Calculated properties

- Al_In with added H near the a-HfO2/a-In3GaZn2O8 interface, 3.3 Å into the a-In3GaZn2O8 from interface 1: HSE06 (remark: one site in one model; not checked against measurements) H binding energy relative to interstitial H 6.3 Å into a-In3GaZn2O8, positive if bound, E_F at midgap of a-In3GaZn2O8 -0.24 eV, E_bind (> 0 if bound) relative to interstitial H 6.3 Å into amorphous In3GaZn2O8, E_F at CBM (a-In3GaZn2O8) -0.24 eV